DFT results

Formula & Symmetry & System & Method & Remark & Result \\
\hline
NbCoAl & Pnma & (100) slab, 6.0 Å film & r2SCAN+rVV10 & - & average DOS within approximately ±0.2 eV of the Fermi level 0.996 states/eV per atom \\
CrPt$_{3}$ & P6$_{3}$/mmc & (0001) slab, 4.5 Å film & r²SCAN & - & average DOS within approximately ±0.2 eV of the Fermi level 1.509 states/eV per atom; spin polarization near the Fermi level 37.53 %; maximum local spin moment 3.548 μB \\
NiAlGe & F$\bar{4}$3m & (110) slab, 9.9 Å film & SG4 & doubtful & average DOS within approximately ±0.2 eV of the Fermi level 0.348 states/eV per atom \\
TiWO$_{3}$ & C2/m & (100) slab, 10.4 Å film & r2SCAN+D3(BJ) & - & average DOS within approximately ±0.2 eV of the Fermi level 0.503 states/eV per atom \\
Ti3GaO & Cmcm & - & GGA-PBEsol & - & average DOS within approximately ±0.2 eV of the Fermi level 0.648 states/eV per atom; modulus of rigidity (Hill average) 80.28 GPa; Hill-averaged Young's modulus 207.2 GPa; Poisson's ratio (Hill) 0.291; polycrystalline longitudinal sound velocity 6.858 km s⁻¹; polycrystalline shear wave velocity 3.726 km s⁻¹ \\
V$_{2}$CuGa & P2$_{1}$/m & - & HISS & - & average DOS within approximately ±0.2 eV of the Fermi level 0.280 states/eV per atom \\
Ta4Co5 & - & (100) film, about 12 Å thick ({110} on the underlying cubic axes) & r²SCAN & - & average DOS within approximately ±0.2 eV of the Fermi level 0.903 states/eV per atom \\
MoRh$_{2}$ & Pnma & (001) slab, 16.4 Å film & BEEF-vdW & - & average DOS within approximately ±0.2 eV of the Fermi level 0.743 states/eV per atom \\
Ni$_{2}$AuGa & Pmma & - & r²SCAN & - & average DOS within approximately ±0.2 eV of the Fermi level 0.509 states/eV per atom \\
CaZn$_{2}$Sb$_{2}$ & Amm2 & (010) slab, 12.9 Å film & r²SCAN & - & average DOS within approximately ±0.2 eV of the Fermi level 0.079 states/eV per atom \\
Sc2S & P63/mmc & - & r²SCAN & - & average DOS within approximately ±0.2 eV of the Fermi level 1.611 states/eV per atom \\
Co$_{2}$Ni$_{3}$ & I4/mmm & (110) slab, 3.4 Å film & HSEsol & doubtful: the run may have ended in a false, metastable or unconverged electronic or spin state & average DOS within approximately ±0.2 eV of the Fermi level 0.258 states/eV per atom; spin polarization near the Fermi level 8.13 %; maximum local spin moment 2.202 μB \\
Ni$_{7}$GaP$_{2}$ & I4/mmm & - & r2SCAN+rVV10 & - & average DOS within approximately ±0.2 eV of the Fermi level 0.486 states/eV per atom \\
SrNi$_{2}$Si$_{2}$N & I4/mmm & (100) slab, 7.6 Å film & vdW-DF2 & - & average DOS within approximately ±0.2 eV of the Fermi level 0.415 states/eV per atom \\
BaRh$_{2}$In$_{5}$ & - & film, in (010) orientation,, about 8 Å thick (on the ordered crystal's own axes), with Ga for the outermost In & GGA-PBEsol & - & average DOS within approximately ±0.2 eV of the Fermi level 0.530 states/eV per atom \\
MnFe$_{2}$PdNi$_{2}$ & - & film, in (110) orientation,, about 7 Å thick, with Re for the outermost Mn & GGA-PBEsol & - & average DOS within approximately ±0.2 eV of the Fermi level 1.010 states/eV per atom; spin polarization near the Fermi level -38.77 %; maximum local spin moment 3.039 μB \\
V3W2Mo3 & Immm & (100) surface, 7.7 Å film & r2SCAN+SOC & - & average DOS within approximately ±0.2 eV of the Fermi level 0.869 states/eV per atom \\
V$_{4}$ZnC$_{2}$S & P$\bar{6}$m2 & - & HSE & - & average DOS within approximately ±0.2 eV of the Fermi level 0.514 states/eV per atom \\
BaZn$_{2}$Bi$_{2}$ & I4/mmm & - & SOGGA & - & average DOS within approximately ±0.2 eV of the Fermi level 0.289 states/eV per atom \\
ZrMoS$_{2}$Te$_{2}$ & Cm & atomically thin sheet, 1 layer & r2SCAN+D3(BJ) & - & average DOS within approximately ±0.2 eV of the Fermi level 0.740 states/eV per atom \\
CaMgLaAg & P4mm & - & r2SCAN+SOC & - & average DOS within approximately ±0.2 eV of the Fermi level 0.780 states/eV per atom; mean Fermi velocity ⟨v$_{F}$⟩ 3.491 10⁵ m/s \\
ordered Hf$_{0.5}$Ti$_{0.5}$Ag & P4mm & (110) slab, 9.4 Å film & GGA-PBEsol & - & average DOS within approximately ±0.2 eV of the Fermi level 0.834 states/eV per atom \\
BaCaZn & C2/m & - & SCAN+rVV10 & - & average DOS within approximately ±0.2 eV of the Fermi level 1.132 states/eV per atom \\
Mg3Rh2NiIn3 & P-62m & (10-10) surface, 19.6 Å film & HSE & - & average DOS within approximately ±0.2 eV of the Fermi level 0.335 states/eV per atom \\